{"formula": "amorphous phase of InGaZnO4 (270 K/ps quench)", "case": "O atom (bonded to 2 In and 2 Ga; 2.66 Å from the defect) at an O vacancy holding one H (charge +1; as H on metal; the missing O was bonded to 2 In and 2 Ga; nearest metals Ga at 1.8 Å, In at 2.1 Å, Ga at 2.3 Å, In at 2.5 Å and In at 3.6 Å)", "xc": "r2SCAN meta-GGA", "remark": "not checked against measurements; a learned potential made the glass; without the cell's charged background, about 0.2 eV higher per unit of positive charge; with the core hole its sign may differ", "initial-state O 1s binding energy relative to the average for oxygen in the defect-free film [eV]": 0.65, "initial-state ΔBE(O 1s) vs. the same atom without the defect [eV]": 0.36}
{"formula": "amorphous In-Ga-Zn-O (In:Ga:Zn = 2:1:1)", "case": "O atom (bonded to 1 In, 2 Ga and 1 Zn; 3.59 Å from the defect) at interstitial H (charge -1; as H on metal; nearest metals Zn at 1.6 Å, Zn at 1.7 Å, In at 2.6 Å, Ga at 2.9 Å and Zn at 3.2 Å)", "xc": "r2SCAN meta-GGA", "remark": "not checked against measurements; a learned potential made the glass; usually not the lowest form at this charge; includes a lasting rearrangement of the glass; without the cell's charged background, about 0.2 eV higher per unit of positive charge; with the core hole its sign may differ", "initial-state O 1s binding energy relative to the average for oxygen in the defect-free film [eV]": 0.14, "initial-state ΔBE(O 1s) vs. the same atom without the defect [eV]": -0.04}
{"formula": "amorphous In-Ga-Zn-O (In:Ga:Zn = 10:1:1)", "case": "O atom (bonded to 3 In; 3.26 Å from the defect) at interstitial H (charge +1; as a hydroxyl; nearest metals Ga at 2.4 Å, In at 2.6 Å, In at 2.9 Å, In at 3.1 Å and In at 3.3 Å)", "xc": "r2SCAN meta-GGA", "remark": "not checked against measurements; a learned potential made the glass; includes a lasting rearrangement of the glass; without the cell's charged background, about 0.2 eV higher per unit of positive charge; with the core hole its sign may differ", "initial-state O 1s binding energy relative to the average for oxygen in the defect-free film [eV]": -0.14, "initial-state ΔBE(O 1s) vs. the same atom without the defect [eV]": 0.43}
{"formula": "amorphous In-Ga-Zn oxide (In:Ga:Zn = 1:1:4)", "case": "O atom (bonded to 1 Ga and 2 Zn; to 1 Ga and 3 Zn without the defect; 2.65 Å from the defect) at an O vacancy holding one H (charge -1; as H on metal; the missing O was bonded to 1 In, 1 Ga and 2 Zn; nearest metals Zn at 1.6 Å, In at 1.6 Å, Zn at 2.1 Å, Zn at 2.4 Å and Ga at 2.9 Å)", "xc": "r2SCAN meta-GGA", "remark": "not checked against measurements; a learned potential made the glass; it may ionize in a larger cell; metals trap two of the electrons, and in HSE06 such forms are almost never as stable as charge +1; without the cell's charged background, about 0.2 eV higher per unit of positive charge; with the core hole its sign may differ", "initial-state O 1s binding energy relative to the average for oxygen in the defect-free film [eV]": -0.24, "initial-state ΔBE(O 1s) vs. the same atom without the defect [eV]": 0.01}
{"formula": "amorphous In-Ga-Zn oxide (In:Ga:Zn = 1:3:6)", "case": "O atom (bonded to 1 In, 1 Ga and 1 Zn; 3.02 Å from the defect) at an O vacancy holding one H (charge +1; as H on metal; the missing O was bonded to 1 Ga and 3 Zn; nearest metals Zn at 1.8 Å, Zn at 1.9 Å, Zn at 2.3 Å, Ga at 2.8 Å and Zn at 3.3 Å)", "xc": "r2SCAN meta-GGA", "remark": "not checked against measurements; a learned potential made the glass; without the cell's charged background, about 0.2 eV higher per unit of positive charge; with the core hole its sign may differ", "initial-state O 1s binding energy relative to the average for oxygen in the defect-free film [eV]": -0.50, "initial-state ΔBE(O 1s) vs. the same atom without the defect [eV]": -0.05}
{"formula": "amorphous In-Ga oxide (In:Ga = 1:1)", "case": "O atom (bonded to 2 In and 1 Ga; 3.27 Å from the defect) at interstitial H (charge +1; as a hydroxyl; nearest metals In at 2.7 Å, In at 2.7 Å, In at 2.9 Å, Ga at 2.9 Å and In at 3.0 Å)", "xc": "r2SCAN meta-GGA", "remark": "not checked against measurements; a learned potential made the glass; without the cell's charged background, about 0.2 eV higher per unit of positive charge; with the core hole its sign may differ", "initial-state O 1s binding energy relative to the average for oxygen in the defect-free film [eV]": -0.17, "initial-state ΔBE(O 1s) vs. the same atom without the defect [eV]": 0.18}
{"formula": "amorphous In-Ga-Zn oxide (In:Ga:Zn = 3:1:2)", "case": "O atom (bonded to 2 In and 1 Zn; 3.94 Å from the defect) at an O vacancy (charge 0; the missing O was bonded to 1 In, 2 Ga and 1 Zn; nearest metals In at 1.7 Å, Ga at 2.0 Å, Zn at 2.1 Å, Ga at 2.2 Å and In at 3.7 Å)", "xc": "r2SCAN meta-GGA", "remark": "not checked against measurements; a learned potential made the glass; it may ionize in a larger cell; with the core hole its sign may differ", "initial-state O 1s binding energy relative to the average for oxygen in the defect-free film [eV]": -0.37, "initial-state ΔBE(O 1s) vs. the same atom without the defect [eV]": 0.00}
{"formula": "a-Ga2O3", "case": "O vacancy holding two H (charge +2)", "xc": "r2SCAN meta-GGA", "remark": "not checked against measurements; a learned potential made the glass; without the cell's charged background, about 0.2 eV higher per unit of positive charge; with the core hole its sign may differ", "defect-induced change in the average initial-state 1s binding energy of the same non-hydroxyl oxygen atoms within 4 Å of the defect (mean across 4 sites) [eV]": 0.23, "initial-state O 1s binding energy shift (averaged over non-hydroxyl O within 4 Å of the defect, relative to the same atoms in the defect-free structure, minimum of 4 sites) [eV]": 0.14, "defect-induced change in the average initial-state 1s binding energy of the same non-hydroxyl oxygen atoms within 4 Å of the defect (maximum across 4 sites) [eV]": 0.28}
{"formula": "amorphous In-Ga-Zn-O (In:Ga:Zn = 1:2:1)", "case": "O atom (bonded to 1 In, 1 Ga and 2 Zn; 2.77 Å from the defect) at interstitial H (charge -1; as H on metal; nearest metals Ga at 1.7 Å, Zn at 1.7 Å, Ga at 2.5 Å, Zn at 2.7 Å and Ga at 3.0 Å)", "xc": "r2SCAN meta-GGA", "remark": "not checked against measurements; a learned potential made the glass; usually not the lowest form at this charge; includes a lasting rearrangement of the glass; without the cell's charged background, about 0.2 eV higher per unit of positive charge; with the core hole its sign may differ", "initial-state O 1s binding energy relative to the average for oxygen in the defect-free film [eV]": 0.17, "initial-state ΔBE(O 1s) vs. the same atom without the defect [eV]": 0.20}
{"formula": "amorphous In-Ga-Zn oxide (In:Ga:Zn = 4:1:1)", "case": "O atom (bonded to 2 In and 2 Zn; 2.94 Å from the defect) at an O vacancy holding one H (charge -1; as H on metal; the missing O was bonded to 3 In and 1 Ga; nearest metals In at 1.6 Å, In at 1.7 Å, In at 2.5 Å, In at 3.3 Å and In at 3.4 Å)", "xc": "r2SCAN meta-GGA", "remark": "not checked against measurements; a learned potential made the glass; it may ionize in a larger cell; metals trap two of the electrons, and in HSE06 such forms are almost never as stable as charge +1; without the cell's charged background, about 0.2 eV higher per unit of positive charge; with the core hole its sign may differ", "initial-state O 1s binding energy relative to the average for oxygen in the defect-free film [eV]": -0.23, "initial-state ΔBE(O 1s) vs. the same atom without the defect [eV]": -0.20}
{"formula": "amorphous In-Zn oxide (In:Zn = 2:1)", "case": "O atom (bonded to 4 In; 2.73 Å from the defect) at interstitial H (charge +1; as a hydroxyl; nearest metals Zn at 2.3 Å, In at 2.6 Å, In at 2.6 Å, Zn at 2.6 Å and In at 2.9 Å)", "xc": "r2SCAN meta-GGA", "remark": "not checked against measurements; a learned potential made the glass; without the cell's charged background, about 0.2 eV higher per unit of positive charge; with the core hole its sign may differ", "initial-state O 1s binding energy relative to the average for oxygen in the defect-free film [eV]": 0.31, "initial-state ΔBE(O 1s) vs. the same atom without the defect [eV]": -0.07}
{"formula": "amorphous In-Ga-Zn-O (In:Ga:Zn = 3:2:1)", "case": "O atom (bonded to 2 Ga and 1 Zn; 2.88 Å from the defect) at an O vacancy holding one H (charge -1; as H on metal; the missing O was bonded to 3 In and 1 Ga; nearest metals Ga at 2.0 Å, In at 2.3 Å, In at 2.3 Å, In at 2.8 Å and Zn at 3.5 Å)", "xc": "r2SCAN meta-GGA", "remark": "not checked against measurements; a learned potential made the glass; it may ionize in a larger cell; metals trap two of the electrons, and in HSE06 such forms are almost never as stable as charge +1; includes a lasting rearrangement of the glass; without the cell's charged background, about 0.2 eV higher per unit of positive charge; with the core hole its sign may differ", "initial-state O 1s binding energy relative to the average for oxygen in the defect-free film [eV]": -0.35, "initial-state ΔBE(O 1s) vs. the same atom without the defect [eV]": 0.03}